Calculated properties

Task: estimate the r²SCAN on r²SCAN+rVV10 geometries result for intact adsorbed OCH3 on bare Cu(111) (coverage 1.14 per nm²).
Answer: work function of the adsorbate-covered surface 4.37 eV

Task: estimate the r²SCAN on r²SCAN+rVV10 geometries result for reacted Mo(CO)6 (split into C4MoO4 (on Ti), C (on Ti), O (on Ti) and CO (on Ti)) on clean Ti(0001) surface (areal coverage of 0.84 per square nanometer) (remark: other products may be lower).
Answer: work function of the adsorbate-covered surface 4.61 eV

Q: What does r²SCAN on r²SCAN+rVV10 geometries give for intact adsorbed H2O2 on clean Co(0001) surface (areal coverage of 1.19 per square nanometer) (remark: at best metastable, as a reacted form is lower)?
A: The work function of the adsorbate-covered surface is 4.97 eV.